Calculated properties

At the r2SCAN with HSE06 band edges level, Ba on Ga's site in Ga7AlAs8 in F-43m (an ordered alloy, on the 24g site with 4 As neighbours at a mean 2.46 Å) (remark: not converged with the cell's size; spin-orbit coupling matters here, and is left out; this method missed its lab check) shows a donor level (0/+1) above Ev of 0.46 eV and a donor level (0/+1) below Ec of 1.02 eV. At the r2SCAN+rVV10 level, the reaction Si-O + H2S → Si-SH + H-O of one molecule with one Si-O bond in low-k organosilicate glass (SiCOH) with a 1:3 CH3:Si ratio (Si₃₀C₁₀O₅₅H₃₀ supercell) (at one 1.62 Å bond picked as typical, with the attacked Si bonded to 4 O, and the leaving O to 2 Si at an angle of 137° to the bond, at the transition state) (remark: the glass is a bond-switching model; the attacked bond doesn't fully break) shows an attacked-Si Bader charge of 3.13 e, a net Bader charge on the departing O of -1.53 e, a net Bader charge on the reacting molecule's S of -0.52 e and a Bader charge of the transferred hydrogen of 0.57 e.